Calculated properties

When orthorhombic PdPt₃Ge₂ (space group Pmc2₁) is calculated with optB88-vdW, the density of electronic states g(E) within roughly 0.4 eV on either side of the Fermi level is 0.242 states/eV per atom. We ran HISS on a neutral Ni interstitial in Ni (space group R-3m) (27-atom cell) (remark: doubtful: the run may have ended in a false, metastable or unconverged electronic or spin state) and found that its density of electronic states g(E) within roughly 0.4 eV on either side of the Fermi level is 0.217 states/eV per atom, its electron spin polarization in an energy window around E_F is -17.78 %, its total magnetic moment per cell is 23.9 Bohr magnetons and its largest atomic spin magnetic moment is 1.062 Bohr magnetons. We ran optB88-vdW on cubic Ir₈ZnSn₁₅ (space group F-43m) and found that its density of electronic states g(E) within roughly 0.4 eV on either side of the Fermi level is 0.468 states/eV per atom. As measured, MnAlGe (P4/nmm) has an ordered moment of 1.7 μB (Cu2Sb type, for Mn, M(I) site). We ran optB86b-vdW on Cu2Sb-type MnAlGe and found that its density of electronic states g(E) within roughly 0.4 eV on either side of the Fermi level is 0.523 states/eV per atom, its electron spin polarization in an energy window around E_F is -17.22 % and its largest atomic spin magnetic moment is 2.076 Bohr magnetons. We ran PBEsol on a neutral vacancy on the nickel sublattice in hexagonal Y₅NiPb₃ (space group P6₃/mcm) (supercell of 36 atoms) and found that its density of electronic states g(E) within roughly 0.4 eV on either side of the Fermi level is 0.747 states/eV per atom. When a neutral vacancy on the magnesium sublattice (next to 3 Hf, 3 Mg and 8 Pt) in trigonal Mg₂HfPt₃ (space group P-3m1) (supercell of 36 atoms) is calculated with HSE06, the density of electronic states g(E) within roughly 0.4 eV on either side of the Fermi level is 0.377 states/eV per atom. When hafnium replacing molybdenum in Mo₂GaC MAX phase (space group P6₃/mmc) (1 of 16 replaced) is calculated with HSEsol, the density of electronic states g(E) within roughly 0.4 eV on either side of the Fermi level is 0.449 states/eV per atom. When monoclinic HfZrV₂C₃N (space group P2/m) is calculated with HISS+SOC (remark: doubtful: the cells may differ in a second way, such as a distortion that only some of them made, so their differences needn't come from the stated change), the density of electronic states g(E) within roughly 0.4 eV on either side of the Fermi level is 0.281 states/eV per atom. When neutral tantalum on the niobium site in triclinic Ti₂Ta₄Nb (space group P-1) (supercell of 35 atoms) is calculated with HSE06, the density of electronic states g(E) within roughly 0.4 eV on either side of the Fermi level is 1.026 states/eV per atom. We ran MS-PBEl on ScPt2Ga7 (space group Fmmm) and found that its density of electronic states g(E) within roughly 0.4 eV on either side of the Fermi level is 0.269 states/eV per atom. When Sc substituting for Ta (site 3 of 3) in Ta5Mo (space group C2/m) (1 in 20) is calculated with r2SCAN+D3(BJ)-ATM, the density of electronic states g(E) within roughly 0.4 eV on either side of the Fermi level is 1.032 states/eV per atom. When aluminum replacing mercury (4-fold site) in tetragonal Cs₅Hg₁₉ (space group I4/m) (1 of 19 replaced) is calculated with r2SCAN+SOC, the density of electronic states g(E) within roughly 0.4 eV on either side of the Fermi level is 0.444 states/eV per atom.